Computed values

Formula  Space group  Theory  Temperature coefficient of the phonon-limited resistivity at 300 K (r2SCAN, with any spin-orbit correction) [% per K]
HfGeSe  P4/nmm  Ziman's formula (on r2SCAN's electron-phonon coupling, with PBEsol's spin-orbit correction)  0.368